With DFT-r2SCAN, we obtain for chlorine at the Σ7 (321)[-111] symmetric tilt grain boundary in fcc iridium (Ir-site substitution, d = 1.4 Å from the GB plane, GB area per solute 0.83 nm²) (remark: this method missed its lab check) an energy of the segregated solute minus that of the solute on a substitutional site in bulk Ir of -1.46 eV.